HSE06-D3(BJ)//r2SCAN+rVV10 run on β-Ga2O3(010) slab with a fluorinated surface holding 11.6 F per nm², reaction Ga(CH3)2* + F* + Al(CH3)3(g) → Ga(CH3)3* + AlF(CH3)2(g) at a top Ga atom (originally bonded to 3 F and 2 O), 1.37 nm² cell (remark: not checked against measurements; a state may be metastable; the surface is metastable, as it has a lower form) finished: reaction energy of the ligand uptake step = -0.18 eV